Simulation summary

r2SCAN predicts that InCuAg2 (space group I-4m2) has a volume per atom of 17 A^3/atom.